First-principles data

Compound & System & Theory & Result \\
\hline
fourth transition state in the aqueous cleavage of the Si-N bond of Si(OSiH3)(NH2)2-NHSiH3 (a cluster model of silicon oxynitride) by H3PO4 & 3 further explicit waters, etchant at 1 mol/L, associative path; at this point: H transfer & B3LYP-D4/C-PCM & Si-N bond distance (bond to the leaving group) 1.843 Å; absolute value of the imaginary frequency 214 cm⁻¹ \\
third transition state in the aqueous cleavage of the Si-N bond of SiH2(NH2)-NHSiH3 (a cluster model of hydrogen-rich nitride or polysilazane) by HF with H3O⁺ & 3 further explicit waters, etchant at 1 mol/L, its parts already together, associative path; at this point: Si-F forms and H transfer & B3LYP-D4/C-PCM & Si-N bond distance (bond to the leaving group) 2.038 Å; absolute value of the imaginary frequency 146 cm⁻¹; forming Si–F bond distance 2.361 Å; entering group–reaction centre–leaving group angle 84 degrees \\
first intermediate in the H$_3$PO$_4$-assisted hydrolysis of the Si-N bond of the silicon nitride cluster model Si(NHSiH$_3$)(OH)$_2$-NHSiH$_3$ in aqueous solution & 3 further explicit waters, etchant at 1 mol/L, associative path; at this point: adduct & B3LYP-D4/C-PCM & Si-N bond distance (bond to the leaving group) 1.983 Å \\
first intermediate in the aqueous cleavage of the Si-N bond of SiF3-NHSiH3 (a cluster model of silicon nitride) by OH⁻ with N(CH3)4⁺ & 3 further explicit waters, etchant at 1 mol/L, its parts already together, associative path; at this point: adduct & B3LYP-D4/C-PCM & Si-N bond distance (bond to the leaving group) 1.728 Å; Si–O bond distance (new bond) 1.672 Å; angle between the newly formed bond and the leaving-group bond 125 degrees \\
the first transition state in the aqueous cleavage of the Si-N bond of Si(CH3)(OH)2-NHSiH3 (a cluster model of SiCN) by HF & 3 further explicit waters, etchant at 1 mol/L, associative path; at this point: Si-F forms & B3LYP-D4/C-PCM & Si-N bond distance (bond to the leaving group) 1.891 Å; absolute value of the imaginary frequency 79 cm⁻¹; forming Si–F bond distance 2.551 Å; entering group–reaction centre–leaving group angle 175 degrees \\
fifth intermediate in the aqueous cleavage of the Si-N bond of Si(NH2)3-NHSi(CH3)3 (a cluster model of SiCN) by HF with H3O⁺ & 3 further explicit waters, etchant at 1 mol/L, its parts already together, associative path; at this point: adduct & B3LYP-D4/C-PCM & Si-N bond distance (bond to the leaving group) 1.962 Å \\
first intermediate in the aqueous cleavage of the Si-N bond of Si(OSiH3)2(NH2)-NHSiH3 (a cluster model of silicon oxynitride) by H3PO4 & 3 further explicit waters, etchant at 1 mol/L, associative path; at this point: adduct & B3LYP-D4/C-PCM & Si-N bond distance (bond to the leaving group) 1.718 Å \\
second transition state for cleavage of the Si-N bond in the silicon nitride cluster model Si(NH$_2$)F$_2$-NHSiH$_3$ by aqueous OH⁻ & 3 further explicit waters, etchant at 1 mol/L, associative path; at this point: H transfer & B3LYP-D4/C-PCM & Si-N bond distance (bond to the leaving group) 1.909 Å; absolute value of the imaginary frequency 939 cm⁻¹ \\
third transition state for Si–N bond breaking in silicon nitride wet etching by aqueous H$_2$PO$_4$⁻ (cluster model Si(NH$_2$)$_3$-NHSiH$_3$) & 3 further explicit waters, etchant at 1 mol/L, associative path; at this point: Si-N breaks & B3LYP-D4/C-PCM & Si-N bond distance (bond to the leaving group) 2.704 Å; absolute value of the imaginary frequency 106 cm⁻¹ \\
the fourth intermediate in the aqueous cleavage of the Si-N bond of Si(NH2)2F-NHSiH3 (a cluster model of silicon nitride) by HF2⁻ & 2 further explicit waters, etchant at 1 mol/L, associative path; at this point: adduct & B3LYP-D4/C-PCM & Si-N bond distance (bond to the leaving group) 1.970 Å \\
fifth intermediate in the aqueous cleavage of the Si-N bond of Si(NH2)3-NHSi(CH3)3 (a cluster model of SiCN) by water (helped by H3PO4) & 3 further explicit waters, etchant at 1 mol/L, associative path; at this point: adduct & B3LYP-D4/C-PCM & Si-N bond distance (bond to the leaving group) 1.776 Å \\
second transition state for cleavage of the Si-N bond in the silicon nitride cluster model SiH(OH)$_2$-NHSiH$_3$ by aqueous OH⁻ & 3 further explicit waters, etchant at 1 mol/L, associative path; at this point: H transfer & B3LYP-D4/C-PCM & Si-N bond distance (bond to the leaving group) 1.926 Å; absolute value of the imaginary frequency 1072 cm⁻¹ \\